First-principles data

Task: estimate the r2SCAN-D4//ωB97X-D3(BJ) result for the gas-phase dissociative electron attachment e⁻ + SF3 → SF2 + F⁻ (remark: not checked against measurements).
Answer: reaction threshold energy from thermochemistry at 0 K -0.41 eV

Task: estimate the r2SCAN-D4//ωB97X-D3(BJ) result for the gas-phase dissociative electron attachment e⁻ + InMe → In⁻ + CH3 (remark: not checked against measurements; an atom's spin-orbit lowering may be too small).
Answer: reaction threshold energy from thermochemistry at 0 K 1.57 eV

Q: What does B2GP-PLYP-D3(BJ)//ωB97X-D3(BJ) give for the gas-phase ion-pair formation e⁻ + SnMe3(OCH2CF3) → SnMe3⁺ + OCH2CF3⁻ + e⁻ (remark: not checked against measurements)?
A: The reaction threshold energy from thermochemistry at 0 K is 7.61 eV.

Q: What does ωB97M-V//ωB97X-D3(BJ) give for the gas-phase ion-pair formation e⁻ + Mo(C4H6)(CO)3 → Mo(CO)3⁻ + 1,3-C4H6⁺ + e⁻ (ligand: butadiene) (remark: not checked against measurements)?
A: The reaction threshold energy from thermochemistry at 0 K is 10.01 eV.

Task: estimate the ωB97M-V//ωB97X-D3(BJ) result for the production of SiH₃⁻ plus SiCl by dissociative attachment of a free electron to vapor-phase Si(SiH₃)Cl (remark: not checked against measurements).
Answer: reaction threshold energy from thermochemistry at 0 K 1.03 eV

Task: estimate the ωB97M-V//ωB97X-D3(BJ) result for gas-phase dissociative attachment (e + CH₂FCF₂ → CH₂F + CF₂⁻) (parent molecule: 1,1,2-trifluoroethyl radical) (remark: not checked against measurements).
Answer: reaction threshold energy from thermochemistry at 0 K 2.19 eV

Q: What does r2SCAN-D4//ωB97X-D3(BJ) give for neutral loss of CF₃ on electron ionization of gas-phase P(CF₃)₃ (giving rearranged P(CF₃)₂⁺ + 2e⁻) (remark: not checked against measurements)?
A: The reaction threshold energy from thermochemistry at 0 K is 11.21 eV.

Task: estimate the r2SCAN-D4//ωB97X-D3(BJ) result for the gas-phase DEA reaction SeF₃ + e⁻ → SeF₂ + F⁻ (remark: not checked against measurements).
Answer: reaction threshold energy from thermochemistry at 0 K -0.28 eV